Computed values

[self-consistent HSE06 on r²SCAN+rVV10 geometries] ferroelectric o-phase (Pca21) ZrO₂ (001) layer between two grounded Al (111) contacts, thickness 8 cation planes, fcc-Al strained in plane to the ferroelectric, atomically sharp interfaces, monodomain, polarization with respect to the cubic fluorite phase (remark: not checked against measurements; the electrode is strained by up to 6.5%; a hybrid is unreliable in the metal): out-of-plane electric field in the film (negative when opposite to the polarization) = 1.5 MV/cm
[r²SCAN+rVV10] AlN(10-10), with one NH2 on each top Al and one H on each top N, reaction N-AlMe(OiPr)* + NH2 → N-Al(NH2)(OiPr)* + Me (ligand's substitution by a radical; following N-H* + AlMe2(OiPr) → N-AlMe(OiPr)* + CH4; the grafted Al is bonded to one N and one NH2 of the surface), 0.93 nm² cell: product-state bond length of the newly formed Al–N bond = 1.82 Å